First-principles data

HSE06 run on 3C-SiC, gold atom occupying a silicon lattice site, 3C polytype, charge 0, spin 3/2, about Td symmetry, nucleus: Si with 4 C at 1.89 Å, 5.34 Å from the atom with the most spin, mean of 12 alike (remark: the isotropic part lacks core polarization) finished: weakest principal silicon-29 hyperfine coupling = 0.39 MHz, median-magnitude eigenvalue of A(²⁹Si) = 0.51 MHz, ²⁹Si A-tensor eigenvalue of greatest magnitude = 0.55 MHz